DFT results

polar orthorhombic (Pca21) Hf0.5Zr0.5O2 with Ge on 6.25% of the cation sites, in-plane lattice fixed to the polar phase's (111) plane at +1% biaxial strain, most stable orientation of this phase, one Hf15Zr15Ge2O64 special quasirandom structure
functional: r2SCAN meta-GGA
remark: not checked against measurements
energy relative to the polar Pca21 film: 0.0 meV per formula unit